DFT results

Ni₂Co₄MoTa (space group Amm2) by PET-OMat-S (machine-learned potential) => isotropic shear modulus μ (Hill approximation) 109.8 GPa, VRH Young's modulus 284.0 GPa, polycrystalline Poisson's ratio ν (Hill average) 0.293, polycrystalline longitudinal elastic wave velocity vl 5.822 km s⁻¹, isotropic aggregate VS 3.152 km s⁻¹, Debye temperature (elastic) 459.6 K